* hexagonal PtZn<sub>2</sub>Ge in P6<sub>3</sub>/mmc, #194: GGA-PBEsol K<sub>0</sub> 132 GPa
* MoNiSi2 in P4/nmm: PET-OMAD-S (machine-learned potential) elastic stiffness c44 125.8 GPa, Poisson's ratio from the Hill-averaged bulk and shear moduli 0.279, polycrystalline longitudinal elastic wave velocity v<sub>l</sub> 6.986 km s⁻¹, v<sub>t</sub> (polycrystal) 3.865 km s⁻¹, θ<sub>D</sub> from elastic constants 548.0 K
* trigonal ScGaAl<sub>2</sub>N<sub>4</sub> in P3m1, #156: r²SCAN harmonic mean of the directional hole effective masses 0.842 m_e
* tetragonal Mg<sub>3</sub>Hg<sub>2</sub>Se<sub>5</sub> in I-4m2, #119: vdW-DF-cx atomic volume 27.6 Å3/atom
* Zr2TiSiO8 in Imm2, on the lattice of Zr2TiGeO8: HSE06+BSE E<sub>b</sub> (lowest direct exciton) 0.581 eV, n<sub>BSE</sub>(589 nm) 2.282
* monoclinic Ca<sub>3</sub>Sn<sub>2</sub>PbTe<sub>6</sub> in C2/m, #12, biaxially strained by -0.5% in the (001) plane: DD-r2SCANH+SOC computed band gap 0.17 eV
* hexagonal Co<sub>2</sub>Si in P-62m, #189: GGA-PBEsol softest optical mode frequency at q = 0 (negative if unstable) 109.7 cm^-1
* monoclinic La<sub>3</sub>Y<sub>3</sub>Bi<sub>3</sub>Te<sub>2</sub>Se in Cm, #8: vdW-DF-cx computed band gap 0.00 eV
* triclinic LaTeO<sub>3</sub>F in P-1, #2: r²SCAN ε(0) 8.9
* monoclinic Li<sub>2</sub>CrInO<sub>4</sub> in C2/m, #12: TM maximum spin magnetic moment on a single atom 2.745 Bohr magnetons
* tetragonal HfTaZnGa in I-4m2, #119: HSE atomic volume 17.0 Å3/atom
* orthorhombic CsYLuF<sub>7</sub> in Amm2, #38: SevenNet-0 (machine-learned potential) (remark: without LO-TO splitting) ω<sub>max</sub>(Γ) 481 cm^-1
* HfNbZn2 in Fm-3m: PBEsol+DMFT computed band gap 0.00 eV
* tetragonal BeZn<sub>3</sub>S<sub>4</sub> in I-42m, #121: GGA-PBEsol direction-averaged optical dielectric constant 5.928, directionally averaged long-wavelength refractive index 2.435, signed birefringence (n<sub>ε</sub> − n<sub>ω</sub>) -0.009
* orthorhombic NiSi<sub>2</sub>P<sub>3</sub> in Imm2, #44: optPBE-vdW (remark: doubtful: it includes the strain energy of another functional's geometry) ΔE<sub>f</sub> -0.26 eV/atom
* monoclinic MgZrSiO<sub>5</sub> in Cc, #9: MACE-MPA-0 (machine-learned potential) softest optical mode frequency at q = 0 (negative if unstable) 102.8 cm^-1